Calculated properties

At the DFT-r2SCAN level, Zn2FeGaO5 (P63/mmc) shows a magnetic moment per atom of 0.56 μ_B/atom. According to DFT-PBE, tetragonal CaRuO$_2$Se (#123) (15 GPa) (remark: doubtful) has a magnetic moment per atom of 0.08 μ_B/atom. According to DFT-PBEsol, rhombohedral Mn$_2$Ni$_4$PbGa (#166) has a magnetic moment per atom of 1.01 μ_B/atom. At the DFT-PBE level, orthorhombic CoNiB (#69) shows a magnetic moment per atom of 0.21 μ_B/atom. At the PBEsol+U level, orthorhombic lithium manganese phosphate (LiMnPO$_4$) (#62) (+3% uniaxial deformation along [001]) (remark: not the ground state) shows a magnetic moment per atom of 0.71 μ_B/atom. According to DFT-PBEsol, NiAs-type chromium antimonide (#194) has a magnetic moment per atom of 1.30 μ_B/atom. At the DFT-PBE level, tetragonal Cu$_2$CoSiTe$_4$ (#121) (remark: not the ground state) shows a magnetic moment per atom of 0.32 μ_B/atom. At the DFT-PBEsol level, Fe3NiB2 (Fmm2) (+1.12% shear strain between [001] and [100]) shows a magnetic moment per atom of 0.99 μ_B/atom. At the HSE06+D3(BJ)-ATM level, tetragonal SrCaRu$_2$O$_6$ (#121) shows a magnetic moment per atom of 0.40 μ_B/atom. According to DFT (LDA), cubic cobalt (Co) (#225) has a magnetic moment per atom of 1.51 μ_B/atom. When Co (Fm-3m) is measured, the saturation moment per atom is 1.7 μB (close-packed cubic). At the DFT-PBEsol level, hexagonal Mn$_4$GaAlC$_2$ (#187) shows a magnetic moment per atom of 0.79 μ_B/atom. According to DFT (LDA), orthorhombic Mo$_3$Fe$_3$Ge$_2$ (#47) has a magnetic moment per atom of 0.67 μ_B/atom. At the WC level, CaMn2Pb2 (I4/mmm) (spins alternating (001) planes) shows a magnetic moment per atom of 0.00 μ_B/atom. At the DFT-PBEsol level, rhombohedral nickel orthotellurate (Ni$_3$TeO$_6$) (#146) shows a magnetic moment per atom of 0.20 μ_B/atom. At the DFT-PBE level, orthorhombic Fe$_9$PtSn$_2$ (#65) shows a magnetic moment per atom of 1.75 μ_B/atom. At the DFT-r2SCAN level, trigonal VHfTaS$_6$ (#156) shows a magnetic moment per atom of 0.12 μ_B/atom. At the DFT-PBE level, MnCoB3 (Cmcm) shows a magnetic moment per atom of 0.36 μ_B/atom. At the r2SCAN+rVV10 level, trigonal Re$_2$SeTe$_3$ (#156) shows a magnetic moment per atom of 0.31 μ_B/atom. According to DFT (LDA), cubic V$_4$GaS$_8$ (-1.2% uniaxial deformation along [001]) has a magnetic moment per atom of 0.35 μ_B/atom. As measured, unstrained V4GaS8 (F-43m) has a saturation moment per atom of 0.062 μB. At the DFT (LDA) level, monoclinic KCr$_3$O$_8$ (#12) (-1% uniaxial deformation along [001]) shows a magnetic moment per atom of 0.25 μ_B/atom. At the DFT-r2SCAN level, D03 Mn$_3$Ge shows a magnetic moment per atom of 1.80 μ_B/atom. In experiments on Mn3Ge (D0_22, I4/mmm), the saturation moment per atom is 0.23 μB (298 K, composition Mn3.4Ge). According to DFT-PBE, orthorhombic HfCrN (#65) (+3.38% [100]/[001] shear strain) has a magnetic moment per atom of 0.23 μ_B/atom. At the DFT-PBE level, rhombohedral RuCo$_3$GeSi$_3$ (#146) (+0.8% uniaxial deformation along [11$\bar{2}$0]) shows a magnetic moment per atom of 0.12 μ_B/atom. At the DFT-r2SCAN level, monoclinic Ti$_2$MnNb$_6$O$_{21}$ (#8) shows a magnetic moment per atom of 0.10 μ_B/atom. At the DFT-PBE level, tetragonal MnFe$_4$ (#139) (+1% (001) biaxial strain) (remark: doubtful) shows a magnetic moment per atom of 1.34 μ_B/atom. At the PBE+U level, monoclinic Fe$_3$Al$_2$VO$_8$ (#12) shows a magnetic moment per atom of 0.21 μ_B/atom. According to PBE+D2, B2 CoFe (Pm-3m) (at 7.5 GPa) has a magnetic moment per atom of 2.25 μ_B/atom. Measurements on CoFe (CsCl type (B2), Pm-3m) at ambient pressure find a saturation moment per atom of 2.35 μB (atomically ordered). At the DFT-r2SCAN level, trigonal Mn$_3$PtRu$_2$Sb$_3$ (#156) shows a magnetic moment per atom of 1.11 μ_B/atom. At the DFT-PBE level, BVS4 (Cmmm) (at 15 GPa) shows a magnetic moment per atom of 0.00 μ_B/atom. At the PBE+U level, SrGd2AlP3 (Cmce) shows a magnetic moment per atom of 2.10 μ_B/atom. According to DFT-PBEsol, Mn2AuZn (P4/mmm) (+2% uniaxial strain along [110], other dimensions held) has a magnetic moment per atom of 0.00 μ_B/atom. According to PBE+U, rhombohedral silver chromium disulfide (AgCrS$_2$) (#160) (-1% (0001) biaxial strain) has a magnetic moment per atom of 0.75 μ_B/atom.